DFT results

When VICl in P213 is calculated with r²SCAN+U+rVV10, the average volume per atom is 24.5 Å³ per atom.